Computed values

According to r2SCAN, interstitial hydrogen in amorphous InGaZnO4 (168-atom cell, configuration 5) (remark: a learned potential made the glass; not checked against measurements) has a mean energy over all O sites, relative to the most stable form found (charge +1) of 0.88 eV and a standard deviation of the energy over all O sites (charge +1) of 0.40 eV.